First-principles data

Crystal & Space group & System & Functional & Remark & Result \\
\hline
NaCd2InSe3S & Cm, #8 & at the lattice parameters of NaCd2GaSe3S & GGA-PBEsol & without LO-TO splitting & highest optical phonon frequency at Γ 325 1/cm \\
Ta2WMoP4 & P3m1 & - & PBEsol+DMFT & - & highest long-lived on-site d-electron moment in the paramagnetic (PM) phase 0.101 μ_B; highest instantaneous on-site magnetic moment of the d electrons 1.730 μ_B; quasiparticle mass renormalization 1.027 \\
ordered Sn0.25Ge0.75 & R-3m, #166 & uniaxial strain ε = +1% along [11-20] & GGA-PBEsol & - & lowest zone-centre optic mode frequency (negative when imaginary) 36.49 1/cm \\
Cd7S5Se2 & R3m, #160 & - & PET-OMAD-S (machine-learned potential) & - & formation energy per atom -0.61 eV/atom \\
CaYAsS & R3m & - & r²SCAN & - & cell volume per atom 24.3 Å3/atom \\
Hf6NiAl2 & P-62m, #189 & - & BEEF-vdW & - & cell volume per atom 19.6 Å3/atom \\
ZrTiSnS6 & P3m1, #156 & uniaxial strain ε = +1% along [11-20] & r²SCAN+D3(BJ) & - & strain energy 0.898 meV atom⁻¹; uniaxial stress (tension positive) 1.311 GPa \\
TaW3Mo4 & Pmm2 & - & GGA-PBEsol & - & elastic Debye temperature θD 369.9 K \\
Ta3Mn2 & R-3m, #166 & - & OFR2 & - & D(E) averaged from about 0.2 eV below to about 0.2 eV above EF 0.535 states/eV per atom \\
Cd5ZnSSe5 & R3 & - & r²SCAN & without LO-TO splitting & highest optical phonon frequency at Γ 269 1/cm \\
HfSnO4 & Cmmm & +0.5% biaxial strain in the (001) plane & GGA-PBEsol & - & cell volume per atom 12.4 Å3/atom \\
CsRbH2Br4 & I422, #97 & - & vdW-DF3-opt2 & - & C33 15.77 GPa; C44 4.48 GPa; ν (Hill average) 0.322; vL (polycrystal) 2.396 km/s; speed of sound (shear waves, polycrystal) 1.228 km/s; elastic Debye temperature θD 129.5 K \\
InSnSb & P3m1, #156 & - & WC & - & D(E) averaged from about 0.2 eV below to about 0.2 eV above EF 0.379 states/eV per atom; average Fermi velocity 9.682 10⁵ m/s \\
BaCaAs2 & P-6m2 & -1% uniaxial strain along [1-100] & r²SCAN & - & lowest zone-centre optic mode frequency (negative when imaginary) 99.63 1/cm \\
Cd3ZnSe3Te & Pm, #6 & -2.4% (010) biaxial strain, out-of-plane dimension fixed & LC-ωPBE & - & calculated direct band gap 6.354 eV \\
Ca4SeSF4 & C2/m, #12 & - & GGA-PBEsol & - & calculated E_gap 3.11 eV \\